Within r²SCAN, the (001) surface of Y14ScIn in P4/mmm (ending in 4 Y over 4 Y and Y2ScIn) is found to have a work function of 3.0 eV. the CaZn<sub>2</sub>Si<sub>2</sub>(101) surface in No. 139 (a half layer of Ca termination above Zn) was studied in r²SCAN, where its work function equals 2.9 eV. Within r²SCAN, the Ru<sub>2</sub>B<sub>3</sub>(0001) surface in No. 194 (B termination above Ru, B and B) is found to have a work function of 4.0 eV. Within r²SCAN, the ZrRuIrGa(110) surface in No. 216 (ZrRuIrGa termination above ZrRuIrGa) is found to have a work function of 4.3 eV. Within r²SCAN, the (011) surface of Hf3CN2 in Immm (ending in Hf over C) is found to have a work function of 3.3 eV. Within r²SCAN, the (100) surface of Pt2Ge3 in Pnma (ending in Ge over Ge and Pt) is found to have a work function of 4.8 eV. The (001) surface of MgRuO4 in Pnc2 (ending in 2 O over Ru) was studied in r²SCAN, where its work function equals 5.7 eV. the BaFeNiAs<sub>2</sub>(101) surface in No. 119 (a half layer of Ba termination above Ni) was studied in r²SCAN, where its work function equals 2.5 eV. the Ta<sub>5</sub>Sb<sub>4</sub>(110) surface in No. 87 (Sb termination above Ta) was studied in r²SCAN, where its work function equals 4.0 eV. Within r²SCAN, the HfTiN(010) surface in No. 65 (Hf termination above Ti<sub>2</sub>N<sub>2</sub>) is found to have a work function of 3.6 eV. the V<sub>4</sub>GaAlN<sub>2</sub>(10-11) surface in No. 187 (a half layer of N termination above Al) was studied in r²SCAN, where its work function equals 4.2 eV. Within r²SCAN, the L12 Zr<sub>3</sub>In(100) surface (ZrIn termination above 2 Zr) is found to have a work function of 3.6 eV. the antiperovskite Sm<sub>3</sub>TlC(100) surface (Sm<sub>2</sub>C termination above SmTl) was studied in r²SCAN, where its work function equals 3.2 eV. Within r²SCAN, the Ca<sub>4</sub>Pt<sub>3</sub>Au(101) surface in No. 123 (a half layer of PtAu termination above 2 Ca) is found to have a work function of 3.0 eV. The (101) surface of LiGe in I41/a (ending in half a plane of Li over Ge and 2 Li) was studied in r²SCAN, where its work function equals 3.7 eV. Within r²SCAN, the AgMn<sub>3</sub>Cr<sub>8</sub>S<sub>16</sub>(10-14) surface in No. 160 (4 S termination above 4 Cr, 4 S and 2 Mn) is found to have a work function of 5.7 eV. Within r2SCAN+rVV10, the (111) surface of rock-salt LaS in Fm-3m (ending in La over S) is found to have a work function of 3.5 eV. As measured, LaS (phase not stated) has a work function of 4.15 eV (1700 K, thermionic emission). Within r2SCAN+rVV10, the La<sub>3</sub>ZnN(01-12) surface in No. 167 (LaZn termination above La) is found to have a work function of 2.5 eV. Within r²SCAN, the Mg<sub>4</sub>PdAu<sub>3</sub>(01-18) surface in No. 166 (Mg<sub>4</sub>PdAu<sub>3</sub> termination above Mg<sub>4</sub>PdAu<sub>3</sub>) is found to have a work function of 4.1 eV. Within r²SCAN, the Zr<sub>13</sub>S<sub>24</sub>(110) surface in No. 2 (Zr termination above 12 S) is found to have a work function of 4.2 eV. the SrIrGe<sub>3</sub>(001) surface in No. 107 (a half layer of Sr termination above Ge) was studied in r²SCAN, where its work function equals 2.6 eV. Within r2SCAN+rVV10, the BiInTe<sub>2</sub>(10-11) surface in No. 160 (a half layer of Bi termination above Te) is found to have a work function of 4.2 eV. Within r²SCAN, the HfNiZn<sub>5</sub>(112) surface in No. 123 (2 Zn termination above HfNiZn) is found to have a work function of 4.1 eV. the DyCoC(100) surface in No. 131 (Co<sub>2</sub>C termination above Dy<sub>2</sub>C) was studied in r²SCAN, where its work function equals 4.4 eV. the Sc<sub>2</sub>CrB<sub>6</sub>(110) surface in No. 55 (B termination above a half layer of B and ScCrB) was studied in r²SCAN, where its work function equals 4.3 eV. Within r²SCAN, the Zr<sub>2</sub>V<sub>3</sub>Ru(0001) surface in No. 194 (Zr termination above Ru) is found to have a work function of 3.2 eV. the Zr<sub>3</sub>PdPt<sub>2</sub>In<sub>2</sub>Ga(102) surface in No. 38 (PdGa termination above Zr) was studied in r²SCAN, where its work function equals 4.3 eV. the Li<sub>23</sub>Sr<sub>6</sub>(111) surface in No. 225 (Li termination above 3 Li) was studied in r²SCAN, where its work function equals 2.8 eV. the Ba<sub>3</sub>Fe<sub>2</sub>PtO<sub>9</sub>(20-1) surface in No. 12 (a half layer of BaO termination above FeO<sub>2</sub>, BaO and PtO<sub>2</sub>) was studied in r²SCAN, where its work function equals 4.3 eV. Within r²SCAN, the La<sub>4</sub>MgIr(111) surface in No. 216 (3 La termination above Mg, 3 La and 3 Ir) is found to have a work function of 2.7 eV. The (0001) surface of Ni2Fe3Sn(PO4)6 in R3 (ending in Fe (out of FeO3) over 3 O (out of FeO3) and 3 O) was studied in r²SCAN, where its work function equals 8.0 eV. Within r²SCAN, the (10-11) surface of NiCu in P63/mmc (ending in Ni over Cu) is found to have a work function of 4.7 eV.